DFT results

Formula; Functional; Remark; Result
non-crystalline 32.8MgO–32.8ZnO–13Ga2O3–21.5HfO2 (mol%); r2SCAN+rVV10; a learned potential made the glass; mass per unit volume 5.75 g/cc
non-crystalline 47.1In2O3–45.6ZnO–7.4WO3 (mol%); r2SCAN+rVV10; a learned potential made the glass; "density (d) 6.661 g/cc; elastic modulus 101.507 GPa; average cation CN 5.143; mean nearest-neighbour bond distance 2.101 angstrom; ΔE_form -1.759 eV atom⁻¹"